At the r2SCAN level, an As substitutional on Se (As(Se)) (site 6 of 6) in Hg2PbSe6Zn3 in Cm, #8 (16.7% As substitution) shows a calculated widest band gap in the vicinity of the Fermi level of 0.858 eV and a calculated HOMO-LUMO gap of 0.000 eV.
At the TPSS level, a Cl substitutional on O (Cl(O)) (next to 3 In and 1 Zn) in ordered Cd0.5Zn0.5In2O4 in I-4m2, #119 (sublattice concentration 1/16) shows a calculated widest band gap in the vicinity of the Fermi level of 0.989 eV and a calculated HOMO-LUMO gap of 0.000 eV.